orthorhombic MgNiSb (space group Pnma) by r2SCAN meta-GGA → computed Eg 0.00 eV
orthorhombic VFeIrPt (space group Pmmm) by r2SCAN meta-GGA → elastic stiffness C44 210 GPa, elastic stiffness C55 171 GPa, elastic stiffness C66 154 GPa
monoclinic Ca5LaS6 (space group C2/m) by r2SCAN meta-GGA → reflectivity at 450 nm 13 %, reflectivity at 550 nm 10 %, reflectivity at 633 nm 7 %, reflectivity at 650 nm 7 %
rhombohedral niobium ditelluride (NbTe2) (space group R-3m) by r²SCAN+rVV10 → heat of formation -0.54 eV atom⁻¹